HfZrO4 (I41md), neutral Zr vacancy, 48-atom cell by PBEsol+SOC → total magnetic moment per cell 3.999 Bohr magnetons, max. atomic spin moment m_s 0.607 Bohr magnetons, largest orbital moment magnitude on any atom 0.007 Bohr magnetons
Li4SSe (P4/mmm), P substituting for S, 1 in 4 by mBJ → total magnetic moment per cell 1 Bohr magnetons, max. atomic spin moment m_s 0.346 Bohr magnetons
Li2BF5 (I41/amd), neutral B vacancy (VB), cell size N_atoms = 32 by r²SCAN (remark: doubtful: the cell, or its vacuum, may be too small for this result) → total magnetic moment per cell 1 Bohr magnetons, max. atomic spin moment m_s 0.255 Bohr magnetons
MgZn4S3Te2 (Cm), neutral interstitial Cu (Cu_i), cell size N_atoms = 30 by SCAN+rVV10 (remark: doubtful: the moment doesn't fit the electron count, so bands are partly filled on this k-mesh) → total magnetic moment per cell 0.873 Bohr magnetons, max. atomic spin moment m_s 0.072 Bohr magnetons
Cs2MoF5 (P4/mmm), neutral native Cs interstitial (Cs_i), cell size N_atoms = 32 by Hartree-Fock (remark: doubtful) → total magnetic moment per cell 0.000 Bohr magnetons, max. atomic spin moment m_s 2.731 Bohr magnetons
C2A (Ima2), Re-for-Al substitution (ReAl) (4-fold site), sublattice concentration 1/8 by GGA-PBEsol → total magnetic moment per cell 2 Bohr magnetons
chalcopyrite cadmium silicon diarsenide, Hf-for-Cd substitution (HfCd), sublattice concentration 1/10 by r²SCAN+D3(BJ) → total magnetic moment per cell 1.999 Bohr magnetons, max. atomic spin moment m_s 0.700 Bohr magnetons
Zr3AgZn2 (P4/mmm), vanadium-for-Zr substitution (13-fold site), sublattice concentration 1/12 by GGA-PBEsol (remark: doubtful) → total magnetic moment per cell 1.137 Bohr magnetons
NbCo4Ni (F-43m), neutral Nb on the Ni site (NbNi), cell size N_atoms = 24 by vdW-DF-C09 (remark: doubtful) → total magnetic moment per cell 11.45 Bohr magnetons
Na2ZrTeO6 (R-3), V substituting for Zr, 1 in 4 by MGGAC → total magnetic moment per cell 1.001 Bohr magnetons, max. atomic spin moment m_s 1.070 Bohr magnetons
LT-TiPtGe, Mo-for-Ti substitution (MoTi), sublattice concentration 1/8 by DFT-LDA (remark: doubtful: the moment doesn't fit the electron count, so bands are partly filled on this k-mesh) → total magnetic moment per cell 1.769 Bohr magnetons, max. atomic spin moment m_s 0.891 Bohr magnetons
YSc2In3N6 (P4/mmm), neutral Y vacancy (VY), cell size N_atoms = 48 by GGA-PBEsol (remark: doubtful: the moment doesn't fit the electron count, so bands are partly filled on this k-mesh) → total magnetic moment per cell 0.693 Bohr magnetons, max. atomic spin moment m_s 0.071 Bohr magnetons